Computed values

Compound & Symmetry & System & Method & Remark & Surface energy [J/m²] & measured \\
\hline
(100) KNi$_{2}$Se$_{2}$ surface & I4/mmm, no. 139 & 5.8 Å thick film & BLYP & - & 0.4 & - \\
(110) bcc Au surface & - & 4.6 Å thick film & PBE & doubtful: it includes the strain energy of another functional's geometry & 0.7 & Au (fcc, Fm-3m): mean surface energy = 1.4 J/m² \\